When heavily doped GaAs (F-43m) with 1.56% substitution of Ga by Hf ([Hf] = 3.4×10²⁰ cm⁻³) (periodic array of neutral dopants, at the undoped r2SCAN lattice, no spin-orbit coupling) is calculated with r2SCAN (remark: not checked against measurements; dopant states pin the Fermi level, so the carrier count is an estimate), the share of the conduction band edge on Hf is 0.1 % and the spin splitting of the conduction band edge (minority minus majority) is 0.004 eV.